According to DFT-r2SCAN, Cd1 Mg1 Pb1 Te4 Zn1 (No. 8) (1:1 superlattice) has a computed VBM–CBM gap of 1.66 eV. At the DFT-PBE level, K2PtC2 (potassium platinum carbide) (No. 164) (remark: doubtful) shows a hole effective mass (harmonic mean over directions) of 0.501 m0.